low-density a-InGaZnO₄ (ρ = 5.24 g/cm³), O atom (bonded to 1 In and 2 Ga; 2.95 Å from the defect) at an O vacancy holding one H (charge +1; as H on metal; the missing O was bonded to 1 In, 1 Ga and 1 Zn; nearest metals Ga at 1.6 Å, Zn at 2.1 Å, In at 2.5 Å, Zn at 3.0 Å and In at 3.6 Å) by HSE06 on r2SCAN geometries (remark: such values missed their lab check; a learned potential made the glass) -> C_Q(¹⁷O) 6.21 MHz
non-crystalline In–Ga–Zn oxide with [In]:[Ga]:[Zn] = 1:3:2, O atom (bonded to 3 Ga; 3.24 Å from the defect) at an O vacancy holding one H (charge -1; as H on metal; the missing O was bonded to 1 In, 1 Ga and 2 Zn; nearest metals Zn at 1.4 Å, Ga at 1.6 Å, Zn at 2.3 Å, In at 2.4 Å and Ga at 3.4 Å) by LAK on r2SCAN geometries (remark: such values missed their lab check; a learned potential made the glass; it may ionize in a larger cell; metals trap two of the electrons, and in HSE06 such forms are almost never as stable as charge +1) -> C_Q(¹⁷O) 5.13 MHz